Simulation summary

Within r²SCAN+rVV10, a-Si20In12Te68 (remark: a learned potential made the glass; this method failed its lab check; its conductivities tend to be low) is found to have a diffuson thermal conductivity (Allen-Feldman) at room temperature of 0.115 W m⁻¹ K⁻¹ and a thermal diffusivity α at room temperature of 0.104 mm²/s. Within r²SCAN+rVV10, a-AlO0.6N0.6 (remark: a learned potential made the glass; this method failed its lab check; its conductivities tend to be low) is found to have a κAF(100 K) of 0.582 W m⁻¹ K⁻¹, a κAF(150 K) of 0.954 W m⁻¹ K⁻¹, a κAF(200 K) of 1.24 W m⁻¹ K⁻¹, a κAF(250 K) of 1.45 W m⁻¹ K⁻¹, a κAF(400 K) of 1.80 W m⁻¹ K⁻¹ and a κAF(500 K) of 1.91 W m⁻¹ K⁻¹. amorphous Ta50Ti32Bi18 oxide was studied in r²SCAN+rVV10 (remark: a learned potential made the glass; this method failed its lab check; its conductivities tend to be low), where its κAF(100 K) equals 0.352 W m⁻¹ K⁻¹, its κAF(150 K) equals 0.492 W m⁻¹ K⁻¹, its κAF(200 K) equals 0.596 W m⁻¹ K⁻¹, its κAF(250 K) equals 0.673 W m⁻¹ K⁻¹, its κAF(400 K) equals 0.803 W m⁻¹ K⁻¹ and its κAF(500 K) equals 0.845 W m⁻¹ K⁻¹. Within r²SCAN+rVV10, a-Ge40Se38Te22 (remark: a learned potential made the glass) is found to have a mass density of 4.84 g/cm^3.